Computed values

Cd3ZnSSe2Te (P1) / TPSSh (remark: doubtful: it includes the strain energy of another functional's geometry) / mixing energy relative to Zn4SSe2Te and Cd4SSe2Te in the I-4 structure 4.322 meV atom⁻¹
Cd2Zn2SSe2Te (P1) / TPSSh (remark: doubtful: it includes the strain energy of another functional's geometry) / mixing energy relative to Zn4SSe2Te and Cd4SSe2Te in the I-4 structure 3.956 meV atom⁻¹